Simulation summary

The (10-11) surface of La2Ru3Os (R-3m) was studied in DFT-r2SCAN, where its r²SCAN adsorption energy E_ads of molecularly adsorbed CH4 equals -0.13 eV. Within DFT-r2SCAN, CaNi2Al3 (P6/mmm) is found to have a volume of 16.1 Å³/atom. orthorhombic SnSe (Cmcm) was studied in HSE06+D3, where its heat of formation equals -0.49 eV per atom. As measured, it has a formation enthalpy of -94.5 kJ/mol, or -0.49 eV/atom (β, 298 K). Within DFT-HSE06, Ti7Sn16SeO48 (Cmmm) is found to have a net magnetization of 0.00 μ_B/atom. Within DFT-r2SCAN, orthorhombic Y6KSi7 (Cmcm) is found to have a heat of formation of -0.77 eV per atom. SnS2 (Pnma) was studied in r²SCAN+rVV10, where its net magnetization equals 0.00 μ_B/atom. Within r²SCAN+U, rhombohedral VCuO3 (R3c) is found to have a mass per unit volume of 5.53 g/cm3, an E_hull (compound itself excluded from the hull) of 70 meV atom⁻¹ and a total DOS at the Fermi energy of 0.14 per eV per atom. Within DFT-r2SCAN, cubic ZnOsNi6 (Fm-3m) is found to have a G-modulus of 103 GPa and an E of 266 GPa. Ga16Al15Si2As31 (R3m) was studied in r²SCANh, where its heat of formation equals -0.53 eV per atom. Within DFT-r2SCAN, trigonal Co2Fe7 (P-3m1) is found to have a heat of formation of -0.11 eV per atom. double perovskite WNiBa2O6 was studied in DFT-r2SCAN, where its mass per unit volume equals 7.75 g/cm3 and its cohesive energy per atom equals 6.00 eV per atom. NiPt2Ag2 (I4/mmm) was studied in DFT-r2SCAN, where its volume equals 15.1 Å³/atom.